DFT results

Sn2S3Te [Ima2], neutral S vacancy (site 1 of 2), 24-atom cell, from the pure elements
functional: DFT-PBE
defect formation energy: 0.9 eV

orthorhombic ordered SnS1.5Se0.5 [Ima2], point defect Sn_i^{0}, 24-atom cell, from the pure elements
functional: PET-MAD-S 1.6+D3(BJ) (machine-learned potential)
defect formation energy: 0.7 eV

monoclinic ZnSnAsP [Cc], point defect O_i^{0}, 32-atom cell, from the pure elements
functional: DFT (r2SCAN)
defect formation energy: -1.4 eV

alpha-GeTe, point defect Va_Te^{0}, 32-atom cell, Te-rich
functional: SCAN
remark: doubtful: it includes the strain energy of another functional's geometry
defect formation energy: 2.4 eV

trigonal GeBi4Te7 [P-3m1], point defect Ge_Bi^{0} (site 2 of 2), 36-atom cell, from the pure elements
functional: vdW-DF-cx
remark: doubtful: it includes the strain energy of another functional's geometry
defect formation energy: 0.7 eV

cubic CuAlCr4S8 [F-43m], point defect C_i^{0}, 28-atom cell, from the pure elements
functional: DFT-PBE
defect formation energy: 3.5 eV

GaS, point defect Va_S^{0} in a sheet, 36-atom cell, Ga-rich
functional: DFT-PBE
defect formation energy: 1.4 eV

Sn2SiGe7 [Cm], neutral Sn vacancy (next to 4 Ge), 30-atom cell, from the pure elements
functional: DFT-PBEsol
defect formation energy: 2.3 eV

LiOH, point defect Va_O^{0} in a sheet, 24-atom cell, from the pure elements
functional: MACE-MPA-0 (machine-learned potential)
defect formation energy: 4.7 eV

C15 ZrZn2 [Fd-3m], point defect Va_Zr^{0}, 24-atom cell, Zn-rich
functional: PET-OMat-S (machine-learned potential)
defect formation energy: 1.3 eV

Nb3In [Pm-3n], neutral In vacancy, 32-atom cell, In-rich
functional: PET-OMAD-S (machine-learned potential)
defect formation energy: 3.1 eV

HfZr3O8 [Pmm2], neutral O vacancy (site 5 of 6), 24-atom cell, from the pure elements
functional: DFT-PBEsol
defect formation energy: 6.0 eV

rock salt ScN, point defect Va_N^{0}, 32-atom cell, N-rich
functional: DFT (LDA)
remark: doubtful: it includes the strain energy of another functional's geometry
defect formation energy: 4.1 eV

monoclinic AlB5N6 [Cm], point defect Va_B^{0} (site 5 of 5), 36-atom cell, from the pure elements
functional: SevenNet-0 (machine-learned potential)
remark: doubtful: it includes the strain energy of another functional's geometry
defect formation energy: 8.9 eV

hexagonal GeSb4Te7, point defect Te_Sb^{0} (site 2 of 2), 36-atom cell, from the pure elements
functional: rVV10
defect formation energy: 1.0 eV

trigonal Hf3SSe5 [P3m1], point defect Va_S^{0}, 36-atom cell, from the pure elements
functional: DFT-PBE
remark: doubtful: it includes the strain energy of another functional's geometry
defect formation energy: 4.2 eV